| Crystal | Symmetry | System | Functional | Result |
|---|---|---|---|---|
| OSb2Sc4 | I4/mmm, No. 139 | - | r2SCAN | volume 20.0 Å³/atom |
| K2CdO2 | Pbcn | - | r2SCAN | bulk modulus 47 GPa |
| SrLa7GaAl7O24 | R3 | - | r2SCAN | volume 11.0 Å³/atom |
| B4Cs5Ir12Si8Th4 | Cmmm, No. 65 | (010)-oriented surface | r2SCAN+rVV10 | work function 1.77 eV |
| O4Sn2Ti | P42/mbc, No. 135 | - | r2SCAN+rVV10 | volume 15.2 Å³/atom |
| Co8O32PoS7 | Cmm2, No. 35 | - | r2SCAN+U | computed band gap 1.53 eV |
| SbTa2W | P4/nmm, No. 129 | - | r2SCAN | shear modulus 31 GPa; Young's modulus 82 GPa |
| N3Nb2Ta | P-62m, No. 189 | - | r2SCAN | density 10.44 g/cm³; cohesive energy 7.20 eV/atom; states at Fermi level 0.041 per eV per atom |